1. Se8S (space group P2/c): r²SCAN+rVV10 V/N 28 Å³/atom
2. RhCuAl3 (space group P3m1): r²SCAN total magnetic moment per atom 0.0 μ_B/atom
3. Cs2CdGeTe4 (space group Fddd): r²SCAN+rVV10 calculated band gap Eg 1.0 eV
4. La3Cu3BiSb3(12-32) surface (space group R3c): r²SCAN (remark: may be polar) surface energy γ 1.0 J/m²
5. Ba2Pd3O8 (space group R-3m): r²SCAN heat of formation -1.3 eV atom⁻¹
6. Ni4SiB (space group P-6): r²SCAN total magnetic moment per atom 0.0 μ_B/atom
7. C17H50Br (space group P1): r²SCAN ΔR between polarizations at 633 nm 59 points
8. γ-molybdenum monocarbide (space group P-6m2): r²SCAN mass density 8.67 g/cm3, energy relative to competing phases -59 meV per atom, cohesive energy 6.78 eV atom⁻¹, density of states at the Fermi level 0.19 per eV per atom [observed: density = 8.65 g/cm³ (γ, hexagonal)]
9. Mn2BiTe (space group P4/nmm): r²SCAN heat of formation -0.2 eV atom⁻¹
10. CoNi2Si6(010) surface (space group Immm), NSP calculation: r²SCAN work function Φ 4.9 eV
11. Cd2GeSiAs4 (space group I-4): G₀W₀@r²SCAN, with spin-orbit coupling where it matters, at 300 K valence-band density of states mass from G₀W₀ 0.28 m0
12. HgNbS2 (space group Pmc2_1): r²SCAN+rVV10 mass density 6.93 g/cm3, energy relative to competing phases -2 meV per atom, cohesive energy 4.36 eV atom⁻¹, density of states at the Fermi level 0.50 per eV per atom
13. Mn4Sb2S7 (space group P-1): r²SCAN+rVV10, with PBEsol+U's ε∞ highest optical phonon frequency for q → 0 including the nonanalytic term 320 cm^-1, highest principal index of refraction 3.69
14. stibnite Sb2S3 (space group Pnma): r²SCAN+rVV10 mass density 4.56 g/cm3, energy relative to competing phases -68 meV per atom, cohesive energy 3.28 eV atom⁻¹ [observed: density = 4.6276 g/cm³ (stibnite, X-ray), cohesive energy = 3.12 eV per atom (heats of formation)]
15. V2W2O11 (space group P2_12_12_1): r²SCAN+U calculated direct band gap 2.00 eV
16. ordered Ga0.75Al0.25N(102) surface (space group I-42m): r²SCAN valence band maximum below the vacuum level 5.9 eV